We ran r2SCAN+U on MoAlO₃ in P2₁/c and found that its density is 5.73 g/cm³ and its energy above competing phases is 100 meV/atom. We ran r2SCAN on B4C in Cm and found that its density is 2.54 g/cm³, its energy above competing phases is -42 meV/atom and its cohesive energy is 6.60 eV/atom. When B4C (R-3m) is measured, the density is 2.52 g/cm³ (rhombohedral). When B4C (rhombohedral, R-3m) is measured, the cohesive energy is 6.36 eV per atom (atomization energy from thermochemical data at 298 K).